Computed values

## amorphous InGaZnO4, O atom (bonded to 1 In, 1 Ga and 1 Zn; 3.92 Å from the defect) at interstitial H (charge -1; as H on metal; nearest metals Ga at 1.6 Å, Zn at 1.8 Å, Ga at 2.9 Å, In at 3.0 Å and Ga at 3.2 Å)
LAK on r²SCAN geometries results
remark: such values missed their lab check; a learned potential made the glass; usually not the lowest form at this charge
¹⁷O C_Q: 5.16 MHz